Simulation summary

At the DFT (r2SCAN) level, SnRb₂P₂ [Ibam, #72] shows a calculated smallest direct band-gap energy Eg,dir of 1.90 eV.
According to hybrid DFT (HSE06), zinc-blende SrO has a calculated smallest direct band-gap energy Eg,dir of 4.77 eV, a volumetric mass density of 3.97 g/cc and a formation energy ΔEcp relative to the most competing phases of 171 meV atom⁻¹. When SrO (NaCl structure, Fm-3m) is measured, the smallest direct gap is 5.79 eV (2 K, at X). When SrO (rock salt, Fm-3m) is measured, the density is 4.99 g/cm³ (300 K, X-ray density).
According to PBE0, MoNbAgO₆ [P4̄2₁m, #113] has a calculated smallest direct band-gap energy Eg,dir of 4.27 eV and a volumetric mass density of 5.66 g/cc.
According to r²SCAN+rVV10, ZrCsBrCl₆ [P1̄, #2] has a calculated smallest direct band-gap energy Eg,dir of 2.33 eV.
At the hybrid DFT (HSE06) level, Ag₃B₆O₁₀I [R3m, #160] shows a calculated smallest direct band-gap energy Eg,dir of 4.24 eV.
At the hybrid DFT (HSE06) level, ReTeS [F4̄3m, #216] shows a calculated smallest direct band-gap energy Eg,dir of 1.17 eV and a calculated band gap with SOC of 0.46 eV.
At the hybrid DFT (HSE06) level, Cs₂SiAs₂ [Ibam, #72] shows a calculated smallest direct band-gap energy Eg,dir of 2.23 eV.
At the hybrid DFT (HSE06) level, InYO₃ [Pnma, #62] shows a calculated smallest direct band-gap energy Eg,dir of 4.28 eV.
According to hybrid DFT (HSE06), Ca₂CSb [I4/mmm, #139] has a calculated smallest direct band-gap energy Eg,dir of 1.72 eV.
At the r²SCAN+U level, CrNi₂SbO₆ [R3, #146] shows a calculated smallest direct band-gap energy Eg,dir of 3.16 eV.
According to hybrid DFT (HSE06), Pb₄SCl₆ [Imm2, #44] has a calculated smallest direct band-gap energy Eg,dir of 3.16 eV. In experiments on it, the optical gap is 2.5 eV (Pb4SeBr6 type, reflection spectra).
According to hybrid DFT (HSE06), RbNa2Nb3O9 [P6mm] has a calculated smallest direct band-gap energy Eg,dir of 4.89 eV.
According to hybrid DFT (HSE06), WSI₄ [I4, #79] has a calculated smallest direct band-gap energy Eg,dir of 1.35 eV.
At the hybrid DFT (HSE06) level, CsLuC₂O₆ [P4̄m2, #115] shows a calculated smallest direct band-gap energy Eg,dir of 6.91 eV, a volumetric mass density of 3.96 g/cc and a formation energy ΔEcp relative to the most competing phases of 28 meV atom⁻¹.
According to hybrid DFT (HSE06), SiCN [Pbcn, #60] has a calculated smallest direct band-gap energy Eg,dir of 1.88 eV.
According to hybrid DFT (HSE06), BaCN₂ [R3̄m, #166] has a calculated smallest direct band-gap energy Eg,dir of 5.06 eV, a volumetric mass density of 3.60 g/cc and a formation energy ΔEcp relative to the most competing phases of -476 meV atom⁻¹. As measured, BaCN2 (orthorhombic, Pn21a or Pnma) has a density of 3.11 g/cm³ (single crystal, X-ray density, X-ray diffraction).